When an isolated slab with 5 metal-atom layers built from bulk ferroelectric Pca21 Hf0.5Zr0.5O2 in the (111) orientation (polar c axis, alternating Hf/Zr planes, Cl⁻ and H⁺ added to the positive and negative faces respectively, 1 of each per 45 Å² surface cell) is calculated with r2SCAN+rVV10 (remark: not checked against measurements), the mean M–(μ_2-O) bond distance on the face with negative bound charge is 2.00 Å, the average net Bader charge of O with 2 cation neighbors at the P− surface is -1.27 e, the mean M–(μ_3-O) bond distance on the face with negative bound charge is 2.15 Å, the average net Bader charge of O with 3 cation neighbors at the P− surface is -1.34 e, the mean M–(μ_4-O) bond distance on the face with negative bound charge is 2.18 Å and the average net Bader charge of O with 4 cation neighbors at the P− surface is -1.33 e.

We ran r2SCAN+rVV10 on a free-standing (010) film of 2 cation layers cut from non-polar orthorhombic (Pbcn) ZrO2 (indexed on a 5.0 × 5.6 × 5.2 Å cell, bare) (remark: not checked against measurements; the Pbcn crystal isn't quite a minimum; the film left that phase as it relaxed, and what it became depends on the search) and found that its average surface M–O_2c bond length is 2.02 Å, its Bader partial charge averaged over surface oxygen atoms bridging 2 cations is -1.27 e, its average surface M–O_3c bond length is 2.12 Å and its Bader partial charge averaged over surface oxygen atoms bridging 3 cations is -1.33 e.